Compound & Space group & Case & Functional & Largest lasting moment of a d shell in the paramagnet [μB] & Largest instantaneous moment of a d shell [μB] \\
\hline
Li2BaTiO4 & I-42m & -0.75% uniaxial strain along [001] & PBEsol+DMFT & 0.000 & 1.223 \\